Computed values

Calculations on a V_O–H complex near the Ge(001)/GeO2 interface (0.4 Å into the amorphous GeO2 from interface 1) with HSE06 (remark: one site in one model; the passivant doesn't stay bonded at the defect; not checked against measurements) yield a binding energy of H relative to an interstitial H 5.0 Å into the amorphous GeO2, EF at midgap of Ge (positive = bound) of 0.39 eV and an Eb,H (positive if bound) w.r.t. interstitial H 5.0 Å into amorphous GeO2 at EF = EC(Ge) of 0.54 eV.